First-principles data

With r²SCAN ΔSCF on r²SCAN+rVV10 geometries, we obtain for a Cl atom (bonded to Mo; one of 2 alike) of intact adsorbed MoO2Cl2 on AlN(0001) surface with 3/4 of the topmost Al atoms terminated by NH$_{2}$ and the remaining 1/4 by NH$_{3}$ (adsorbate coverage of 1.00 per nm²) (remark: not checked against measurements; the slab has an unscreened polarization field) an initial-state part of BE(Cl 2p3/2) − BE(2p3/2 of Mo-bonded Cl in MoO$_{2}$Cl$_{2}$ gas) of -2.29 eV.
With r²SCAN ΔSCF on r²SCAN+rVV10 geometries, we obtain for a Cl atom (in Cl3Hf; bonded to Hf, and to 2 La of the surface) of the adsorbed product of the step HfCl4 → HfCl3* + Cl* on hexagonal La$_{2}$O$_{3}$ with a bare (0001) surface (adsorbate coverage of 0.83 per nm²) (remark: not checked against measurements; the product may have lower forms) an initial-state part of BE(Cl 2p3/2) − BE(2p3/2 of Hf-bonded Cl in HfCl$_{4}$ gas) of -1.65 eV.
Calculations on a Cl atom (bonded to Mo) of intact adsorbed MoCl5 on clean RuAl(110) slab (adsorbate coverage of 1.00 per nm²) with r²SCAN ΔSCF on r²SCAN+rVV10 geometries (remark: not checked against measurements; at best metastable, as a reacted form is lower) yield an initial-state contribution to the Cl 2p3/2 core-level shift relative to Cl bonded to H in gas-phase HCl, with the work function of the adsorbate-free surface added of -1.66 eV.
With r²SCAN ΔSCF on r²SCAN+rVV10 geometries, we obtain for a Cl atom (bonded to Mo; accepting an H bond from O) of intact adsorbed MoOCl4 on hydroxylated α-Al2O3(0001), with 15.3 bridging OH per nm² (coverage 0.73 per nm²) (remark: not checked against measurements; a bond of the surface opens) an initial-state part of BE(Cl 2p3/2) − BE(2p3/2 of Mo-bonded Cl in MoOCl$_{4}$ gas) of -2.73 eV.
With r²SCAN ΔSCF on r²SCAN+rVV10 geometries, we obtain for a Cl atom (bonded to Si; one of 4 alike) of intact adsorbed Si2Cl6 on bare Ru(0001) (coverage 0.99 per nm²) (remark: not checked against measurements; at best metastable, as a reacted form is lower) an initial-state contribution to the Cl 2p3/2 core-level shift relative to Cl bonded to Si in gas-phase Si$_{2}$Cl$_{6}$, with the work function of the adsorbate-free surface added of 0.97 eV.